Calculated properties

| Formula | Space group | Case | Functional | Remark | Result |
|---|---|---|---|---|---|
| Ti$_{2}$AlRuN$_{4}$ | P$\bar{6}$m2, hexagonal | - | DFT-r2SCAN | - | density of states within about 0.2 eV of the Fermi energy 0.345 states/eV per atom |
| Ag6Cu | C2/m | +5.4% shear strain between [100] and [010] | DFT-r2SCAN | doubtful | density of states within about 0.2 eV of the Fermi energy 0.243 states/eV per atom |
| Mn$_{2}$Ir$_{3}$Zn | P4/mmm, tetragonal | - | WC | not the ground state | density of states within about 0.2 eV of the Fermi energy 0.874 states/eV per atom; electron spin polarization in an energy window around E$_{F}$ 9.27 %; maximum local spin moment 0.775 μB |
| YRh3B | Pm-3m | on the lattice of ScRh3B | DFT-HSE06 | - | density of states within about 0.2 eV of the Fermi energy 0.491 states/eV per atom |
| PtTe | P6$_{3}$/mmc, hexagonal | in the MgTe lattice | DFT-PBEsol | - | density of states within about 0.2 eV of the Fermi energy 0.697 states/eV per atom; average band velocity magnitude at E$_{F}$ 5.014 10⁵ m/s |
| Mg2Zr2PdPtIn2 | P-4m2 | - | DFT-r2SCAN | - | density of states within about 0.2 eV of the Fermi energy 0.345 states/eV per atom |
| Fe$_{4}$CoAl$_{2}$ | R$\bar{3}$m, rhombohedral | pressure: 6 GPa | v2-sregTM | - | density of states within about 0.2 eV of the Fermi energy 0.741 states/eV per atom; electron spin polarization in an energy window around E$_{F}$ -6.64 %; maximum local spin moment 2.100 μB |
| 1T-silicon ditelluride | - | uniaxial [1$\bar{1}$00] strain of +2.4%, laterally clamped | rVV10 | - | density of states within about 0.2 eV of the Fermi energy 0.550 states/eV per atom; average band velocity magnitude at E$_{F}$ 4.466 10⁵ m/s; energy difference ΔE with respect to the unstrained lattice 3.926 meV per atom; σ$_{uniaxial}$ (tensile > 0) 1.604 GPa |
| Hf$_{2}$TiRu | P4/mmm, tetragonal | -0.75% equibiaxial strain in (001) | DFT-r2SCAN | - | density of states within about 0.2 eV of the Fermi energy 1.141 states/eV per atom; average band velocity magnitude at E$_{F}$ 3.093 10⁵ m/s; energy difference ΔE with respect to the unstrained lattice 1.996 meV per atom; mean in-plane stress σ$_{∥}$ (positive = tensile) -1.998 GPa |
| B19 WIr | Pmma, orthorhombic | +2.25% shear deformation between [001] and [100] | DFT-PBEsol | - | density of states within about 0.2 eV of the Fermi energy 0.611 states/eV per atom; average band velocity magnitude at E$_{F}$ 5.511 10⁵ m/s; energy difference ΔE with respect to the unstrained lattice 4.335 meV per atom; τ$_{shear}$ 4.190 GPa |
| Tl$_{5}$CuO$_{2}$Te | P4/mmm, tetragonal | - | OFR2 | - | density of states within about 0.2 eV of the Fermi energy 0.315 states/eV per atom |
| Hf$_{2}$InP | P6$_{3}$/mmc, hexagonal | +1.5% equibiaxial strain in (0001) | DFT-r2SCAN | - | density of states within about 0.2 eV of the Fermi energy 0.296 states/eV per atom; mean in-plane stress σ$_{∥}$ (positive = tensile) 2.421 GPa |